hexagonal VIrNi (space group P63/mmc, No. 194) by hybrid DFT (HSE06) -> cell volume per atom 12.3 Å^3/atom
rhombohedral InAl3BP5 (space group R3m, No. 160) by DFT (r2SCAN) -> average electron effective mass 0.19 m_e
monoclinic AgBS2 (space group C2/m, No. 12) by hybrid DFT (HSE06) -> cell volume per atom 18.2 Å^3/atom
trigonal Fe2Ga3 (space group P-3m1, No. 164) by hybrid DFT (HSE06) -> total magnetic moment per atom 0.99 Bohr magnetons per atom
InAl6N7 (space group R3m) by DFT (PBEsol) -> hole conductivity effective mass (directional harmonic mean) 0.743 m_e, shear modulus (VRH average) 101.5 GPa, Young's modulus (Voigt–Reuss–Hill average) 257.9 GPa, stiffness matrix element C11 353.8 GPa, stiffness matrix element C12 113.6 GPa
monoclinic ZrTe2Cl2 (space group C2/m, No. 12) by rVV10 -> cell volume per atom 28.5 Å^3/atom
rhombohedral ordered InAs0.8Sb0.2 (space group R3m, No. 160), in the unit cell of In5P4Sb by GAM -> calculated Eg 0.00 eV
monoclinic NaAlSe2 (space group C2/c, No. 15), +1.6% biaxial strain parallel to (001) by hybrid DFT (HSE06) -> calculated Eg^dir 3.599 eV
Cd3SSeTe (space group Cm) by HISS+SOC -> calculated Eg^dir 1.606 eV, hole conductivity effective mass (directional harmonic mean) 0.286 m_e
cubic barium fluorozirconate (BaZrF6) (space group Fm-3m, No. 225) by PET-MAD-S 1.6 (machine-learned potential) -> formation energy -4.11 eV/atom
tetragonal Sc2VZnN (space group P4/mmm, No. 123) by DFT (PBEsol) -> formation energy -0.89 eV/atom
Sc2Ti3Ir (space group R-3m) by DFT (r2SCAN) -> formation energy -0.37 eV/atom